Calculated properties

| Formula | Symmetry | Case | Method | Average Mössbauer isomer shift (IS) referenced to CaSnO3 or SnO2 [mm/s] |
|---|---|---|---|---|
| Sn2Ge2O7 | P-1 | 119Sn Mössbauer spectrum | r2SCAN | 1.91 |
| Sn6ScPu | P4/mmm, no. 123 | Sn-119 Mossbauer data | r2SCAN | 2.44 |
| ScZrCu2Sn2 | P3m1 | 119Sn Mössbauer spectrum | r2SCAN | 1.57 |
| Sn3La7C2 | Cmmm, no. 65 | Sn-119 Mossbauer data | r2SCAN | 1.88 |
| Sn2ZnMg2Y | Pmc21, no. 26 | Sn-119 Mossbauer data | r2SCAN | 1.85 |
| Sn3In2Ba3 | Cmcm, no. 63 | Sn-119 Mossbauer data | r2SCAN | 2.15 |
| Sn4Au2Ca3 | C2/m, no. 12 | Sn-119 Mossbauer data | r2SCAN | 2.03 |
| Mn3FeSn2P6O24 | P1, no. 1 | Sn-119 Mossbauer data | r2SCAN | 0.01 |
| Co3Mn3Sn2O16 | Cm | 119Sn Mössbauer spectrum | r2SCAN | 0.23 |
| SnKRb2F6 | R-3m, no. 166 | Sn-119 Mossbauer data | r2SCAN | 2.07 |
| Sn6Fe4Ca | I-42m, no. 121 | Sn-119 Mossbauer data | r2SCAN | 2.11 |
| MgSn3 | I4/mmm | 119Sn Mössbauer spectrum | r2SCAN | 2.77 |